Computed values

Calculations on Sn2GeSi (P-4m2) with DFT-PBEsol yield a minimum optical phonon frequency ω_min at the Γ point (imaginary modes negative) of 55.52 cm^-1.
Calculations on GaBP2 (No. 160) with DFT-PBEsol yield a minimum optical phonon frequency ω_min at the Γ point (imaginary modes negative) of 122.9 cm^-1.
With SevenNet-0 (machine-learned potential), we obtain for beta-brass (ZnCu) (-1% biaxial strain in the (111) plane) a minimum optical phonon frequency ω_min at the Γ point (imaginary modes negative) of 174.4 cm^-1.
Calculations on TiRuIrAl (F-43m) with DFT (LDA) yield a minimum optical phonon frequency ω_min at the Γ point (imaginary modes negative) of 219.3 cm^-1.